{"compound": "LuSbS3", "space_group": "Pnma", "method": "HSE06", "calculated electronic band gap [eV]": 1.8}
{"compound": "Zr3BeB5", "space_group": "P-6m2, hexagonal", "method": "r2SCAN", "calculated electronic band gap [eV]": 0.0}
{"compound": "Na4ZnO3", "space_group": "Cc, monoclinic", "method": "DD-r²SCANH with spin-orbit coupling", "calculated electronic band gap [eV]": 4.4}
{"compound": "tetragonal Y2Ge2O7", "method": "HSE06", "calculated electronic band gap [eV]": 5.9}
{"compound": "Na4Ba3SrTi4Ta4O24", "space_group": "R3m, rhombohedral", "method": "DD-r²SCANH with spin-orbit coupling", "calculated electronic band gap [eV]": 4.0}
{"compound": "CsGaP2", "space_group": "P21/c, monoclinic", "method": "r2SCAN", "calculated electronic band gap [eV]": 2.1}
{"compound": "ZnMoSeO6", "space_group": "P21212", "method": "DD-r²SCANH with spin-orbit coupling", "calculated electronic band gap [eV]": 5.2}
{"compound": "Mn2BiTe", "space_group": "I4/mmm, tetragonal", "method": "r2SCAN", "calculated electronic band gap [eV]": 0.0}